Simulation summary

1. vitreous SiO2, one N2 molecule, static geometry at the minimum-energy site of one simulation cell, centre 3.4 Å from the closest atom of the guest-free glass, closest contact N···O = 3.27 Å: r2SCAN+rVV10 (remark: a learned potential made the glass) net molecular charge (Bader) 0.00 e, molecular bond length d 1.112 angstrom, maximum displacement d_max of any glass atom 0.02 angstrom, host strain energy 0.00 eV
2. HF adsorbed on Ru(0001): detailed balance with unit sticking on optB88-vdW//rev-vdW-DF2 (remark: the same calculation in rev-vdW-DF2 missed its lab check on binding energies) log10(kd/s⁻¹) for desorption at 200 °C 11.7, log10(kd/s⁻¹) for desorption at 300 °C 12.0, log10(kd/s⁻¹) for desorption at 400 °C 12.2
3. a-TiO2 with an OH site density of 4.1 sites/nm², HfCl4 adsorbed on a full inhibitor layer of trimethoxy(propyl)silane (bound by Si(nPr)(OMe)3 + H* → SiC5H13O2* + CH4O; 2.0 per nm²), less one molecule per cell,, slab cell with a surface area of 1.46 nm²: transition-state theory on HSE06-D3(BJ)//r2SCAN+rVV10 (remark: not checked against measurements; one patch of a glass that a learned potential made; with estimated vibrations) Arrhenius desorption activation energy of the intact molecule at 250 °C 2.10 eV, log10(k_des/s⁻¹) for molecular desorption at 150 °C -7.1, log10(k_des/s⁻¹) for molecular desorption at 250 °C -2.3, log10(k_des/s⁻¹) for molecular desorption at 350 °C 0.9
4. gas-phase dissociative electron attachment e⁻ + IrCp(CO)(CNMe) → IrCp(CNMe)⁻ + CO, CNMe: methyl isocyanide: PBE0-D3(BJ)//ωB97X-D3(BJ) (remark: not checked against measurements) thermodynamic threshold (T = 0 K) 1.79 eV